First-principles data

crystal & symmetry & functional & remark & result \\
\hline
OsRuAs4 & P2/m & r2SCAN & doubtful & hole mass (harmonic mean over directions) 0.855 m_e \\
NaYSSe & R3m & PBEsol & - & hole mass (harmonic mean over directions) 0.498 m_e; shear modulus (Hill average) 28.96 GPa; Young's modulus (Hill average) 71.49 GPa; elastic constant C11 100.8 GPa; elastic constant C12 26.69 GPa \\
LaSc2LuO6 & P3m1 & mTASK & - & hole mass (harmonic mean over directions) 1.629 m_e \\
Ba2HFI2 & P-4m2 & r2SCAN & doubtful & hole mass (harmonic mean over directions) 1.692 m_e \\
half-Heusler NbIrGe & - & r2SCAN & - & hole mass (harmonic mean over directions) 0.650 m_e \\
Li7O2I3 & I4/mmm & WC & - & hole mass (harmonic mean over directions) 1.911 m_e \\
ordered ZrTa0.5Nb2.5O6 & P1 & r2SCAN & - & hole mass (harmonic mean over directions) 2.646 m_e; highest zone-centre vibration of the computed cell 776.5 cm⁻¹; energy of mixing from ZrNb3O6 and ZrTa3O6 in the R-3 structure -2.019 meV/atom \\
ordered Mg0.8Zn0.2O & I4/mmm & PBEsol & - & hole mass (harmonic mean over directions) 0.828 m_e; shear modulus (Hill average) 113.5 GPa; Young's modulus (Hill average) 277.3 GPa; elastic constant C11 328.4 GPa; elastic constant C12 63.84 GPa \\
NaAuF6 & R-3 & BEEF-vdW & - & hole mass (harmonic mean over directions) 4.608 m_e; elastic constant C11 18.47 GPa; elastic constant C12 18.81 GPa; elastic constant C13 21.03 GPa; elastic constant C33 47.14 GPa \\
ordered Sn0.25Ge0.25Si0.5O2 & P2/m & N12 & - & hole mass (harmonic mean over directions) 1.427 m_e \\
ordered Mg0.5Cd0.25Zn0.25Te0.5Se0.5 & Pmm2 & r²SCAN+D3(BJ)-ATM & - & hole mass (harmonic mean over directions) 0.387 m_e; highest zone-centre vibration of the computed cell 279.8 cm⁻¹; energy of mixing from Mg2CdZnTe4 and Mg2CdZnSe4 in the Pmm2 structure 20.55 meV/atom \\
NaIn2GaF6 & Fm-3m & r2SCAN & - & hole mass (harmonic mean over directions) 1.877 m_e \\